First-principles data

At the r2SCAN level, the Mg-Pd-Au-Sn compound Mg3Pd4Au3Sn2 (P-3m1) shows a ρ_calc of 10.79 g/cm3, an E_coh of 3.75 eV atom⁻¹ and a total density of states (TDOS) at EF of 0.32 per eV per atom.

According to r2SCAN+rVV10, ordered AgI0.5Cl0.5 (R-3m) has a ρ_calc of 6.47 g/cm3, an energy relative to competing phases of 24 meV per atom and an E_coh of 2.72 eV atom⁻¹.

According to r2SCAN+rVV10, LaCCl (C2/m) has a ρ_calc of 4.46 g/cm3, an energy relative to competing phases of 33 meV per atom, an E_coh of 5.96 eV atom⁻¹ and a total density of states (TDOS) at EF of 0.34 per eV per atom.

According to r2SCAN, Ca4Nb2O9 (calcium niobium oxide) (P3) has a ρ_calc of 4.09 g/cm3, an energy relative to competing phases of 53 meV per atom and an E_coh of 6.31 eV atom⁻¹.

According to r2SCAN+U, Mn2V4O13 (manganese vanadium oxide) (C2/m) has a ρ_calc of 3.70 g/cm3 and an energy relative to competing phases of 22 meV per atom.

At the r2SCAN+D3 level, beta-zirconium nitride bromide shows a ρ_calc of 5.48 g/cm3 and an energy relative to competing phases of -183 meV per atom.

According to PBE, the U-Os-Sn compound UOsSn (F-43m) has a ρ_calc of 12.88 g/cm3, an energy relative to competing phases of 262 meV per atom, an E_coh of 5.85 eV atom⁻¹ and a total density of states (TDOS) at EF of 1.75 per eV per atom.

According to r2SCAN, La2Co3Ga (R-3m) has a ρ_calc of 7.91 g/cm3, an energy relative to competing phases of 182 meV per atom, an E_coh of 4.22 eV atom⁻¹ and a total density of states (TDOS) at EF of 0.64 per eV per atom.

According to r2SCAN+rVV10, Rb2TlInTe4 (rubidium thallium indium telluride) (I-42m) has a ρ_calc of 5.71 g/cm3 and an energy relative to competing phases of 3 meV per atom.

At the r2SCAN level, Th2OsSi3 (Fmmm) shows a ρ_calc of 9.86 g/cm3, an energy relative to competing phases of -28 meV per atom, an E_coh of 6.47 eV atom⁻¹ and a total density of states (TDOS) at EF of 0.52 per eV per atom.

At the r2SCAN level, TiBeP (titanium beryllium phosphide) (P4/nmm) shows a ρ_calc of 4.02 g/cm3, an E_coh of 4.65 eV atom⁻¹ and a total density of states (TDOS) at EF of 0.53 per eV per atom.

At the PBE level, USbAs (P4/nmm) shows a ρ_calc of 10.03 g/cm3, an energy relative to competing phases of 10 meV per atom, an E_coh of 4.48 eV atom⁻¹ and a total density of states (TDOS) at EF of 2.15 per eV per atom. Experiment gives it a density of 9.9 g/cm³ (Cu2Sb type, X-ray density, X-ray diffraction).

According to r2SCAN+rVV10, AgMnCrO5 (silver manganese chromium oxide) (C2/c) has a ρ_calc of 5.27 g/cm3, an energy relative to competing phases of 96 meV per atom, an E_coh of 4.70 eV atom⁻¹ and a total density of states (TDOS) at EF of 0.05 per eV per atom.

At the r2SCAN+rVV10 level, Rb2PdI5 (rubidium palladium iodide) (C2/m) shows a ρ_calc of 4.60 g/cm3, an energy relative to competing phases of 18 meV per atom and an E_coh of 2.63 eV atom⁻¹.

At the r2SCAN level, ordered Zr0.5Ti0.5 (P-6m2) shows a ρ_calc of 5.64 g/cm3, an energy relative to competing phases of 100 meV per atom, an E_coh of 5.09 eV atom⁻¹ and a total density of states (TDOS) at EF of 0.87 per eV per atom.

According to r2SCAN, CuFe3S5 (copper iron sulfide) (P1) has a ρ_calc of 3.65 g/cm3, an energy relative to competing phases of 33 meV per atom and an E_coh of 4.13 eV atom⁻¹.

According to r2SCAN+U, Na2NiCoO4 (sodium nickel cobalt oxide) (P2/m) has a ρ_calc of 4.93 g/cm3, an energy relative to competing phases of 11 meV per atom and a total density of states (TDOS) at EF of 0.04 per eV per atom.

At the r2SCAN level, Dy3In14Mo4S32 (dysprosium indium molybdenum sulfide) (R3m) shows a ρ_calc of 4.81 g/cm3 and an energy relative to competing phases of 63 meV per atom.

At the r2SCAN level, PbGeO3 (R-3) shows a ρ_calc of 6.35 g/cm3, an energy relative to competing phases of -20 meV per atom and an E_coh of 4.69 eV atom⁻¹. In the lab, PbGeO3 (phase not stated) shows a density of 6.54 g/cm³ (single crystal).

According to r2SCAN+rVV10, TlB3O6 (C2) has a ρ_calc of 4.73 g/cm3, an energy relative to competing phases of 50 meV per atom and an E_coh of 5.95 eV atom⁻¹.

According to PBE, ZrIr5Te2 (zirconium iridium telluride) (I4/mmm) has a ρ_calc of 13.13 g/cm3, an E_coh of 6.23 eV atom⁻¹ and a total density of states (TDOS) at EF of 0.58 per eV per atom.

According to PBE, La2Fe13Si4 (C2/m) has a ρ_calc of 7.09 g/cm3, an energy relative to competing phases of 77 meV per atom, an E_coh of 5.01 eV atom⁻¹ and a total density of states (TDOS) at EF of 0.92 per eV per atom.

According to r2SCAN, Ru3Ir4B5 (ruthenium iridium boride) (P-6m2) has a ρ_calc of 14.17 g/cm3, an E_coh of 6.77 eV atom⁻¹ and a total density of states (TDOS) at EF of 0.53 per eV per atom.

At the PBE level, Cs6OI2 (P4/mnc) shows a ρ_calc of 3.29 g/cm3, an energy relative to competing phases of 94 meV per atom, an E_coh of 2.08 eV atom⁻¹ and a total density of states (TDOS) at EF of 0.12 per eV per atom.